1. aqueous [In(HO2)3(H2O)3], octahedral, singlet, ligand bound by 3 O, protonated at O ×3; ligand, in any protonation state: peroxide: B3LYP-D4/C-PCM with no outer waters d_min(In–O_ligand) 2.139 Å, longest bond length from In to the ligand's O 2.153 Å, shortest In–O(aqua) bond length 2.289 Å, longest In–O(aqua) distance 2.302 Å